Computed values

1. low-cristobalite SiO2(101) (single-silanol coverage: 4.9 nm⁻²), band of the symmetric C-H stretch of CH3 bonded to C (3 modes per cell) at the reacting site after the step O-H* + Hf(OEt)4 → O-Hf(OEt)3* + EtOH, cell area 1.6 nm²: rev-vdW-DF2 (remark: the product may have lower forms) average bond length for the stretching mode 1.103 Å